Simulation summary

tetragonal Ag2GaAlS4 (I-4) by r2SCAN => root-mean-square displacement of Ag along one axis at 0 K 0.054 Å, root-mean-square displacement of Ga along one axis at 0 K 0.044 Å, root-mean-square displacement of Al along one axis at 0 K 0.052 Å, root-mean-square displacement of S along one axis at 0 K 0.053 Å